First-principles data

Q: What does r2SCAN meta-GGA give for the (031) surface of Ta2CoB2 [Immm]?
A: The surface energy is 3.49 J/m².

Task: estimate the r2SCAN meta-GGA result for the MoMgO$_4$ (010) surface [P$\bar{1}$, triclinic].
Answer: surface energy 0.58 J/m²

Q: What does r2SCAN meta-GGA give for the Ga$_2$AgTe$_3$I (20$\bar{1}$) surface [Cm, monoclinic] (remark: may be polar)?
A: The surface energy is 0.29 J/m².

Task: estimate the r2SCAN+rVV10 result for the MgSiAsP (20$\bar{1}$) surface [Cc, monoclinic].
Answer: surface energy 0.94 J/m²

Task: estimate the r2SCAN+U+rVV10 result for the (110) surface of Ba2Cu2O5 [Pna21].
Answer: surface energy 0.72 J/m²

Task: estimate the r2SCAN meta-GGA result for the cubic perovskite SrSiO$_3$ (211) surface.
Answer: surface energy 0.52 J/m²

Q: What does r2SCAN meta-GGA give for the La$_8$Ge$_5$Se (100) surface [I$\bar{4}$, tetragonal]?
A: The surface energy is 0.89 J/m².

Q: What does r2SCAN meta-GGA give for the Co$_4$Fe$_3$ (110) surface [I4/mmm, tetragonal]?
A: The surface energy is 2.69 J/m².

Task: estimate the r2SCAN meta-GGA result for the AlCuTa (001) surface [Amm2, orthorhombic].
Answer: surface energy 2.55 J/m²

Q: What does r2SCAN meta-GGA give for the full-Heusler AlFeCo$_2$ (331) surface?
A: The surface energy is 2.79 J/m².

Task: estimate the r2SCAN meta-GGA result for the InPS$_4$ (121) surface [I$\bar{4}$, tetragonal].
Answer: surface energy 0.35 J/m²

Task: estimate the r2SCAN meta-GGA result for the Ir$_3$Si$_2$ (11$\bar{2}$4) surface [P$\bar{6}$m2, hexagonal] (remark: perhaps lowered by a distortion).
Answer: surface energy 0.82 J/m²

Task: estimate the r2SCAN+rVV10 result for the (01-13) surface of Si3Te2S [P-3m1] (remark: perhaps lowered by a distortion).
Answer: surface energy 0.23 J/m²

Q: What does r2SCAN meta-GGA give for the Co$_2$Mn$_5$ (20$\bar{3}$) surface [C2/m, monoclinic]?
A: The surface energy is 1.91 J/m².

Q: What does r2SCAN meta-GGA give for the (001) surface of Ba2IrN2 [I4/mmm]?
A: The surface energy is 0.60 J/m².

Q: What does r2SCAN+U give for the TaTiFeO$_6$ (110) surface [P4$_2$nm, tetragonal]?
A: The surface energy is 0.84 J/m².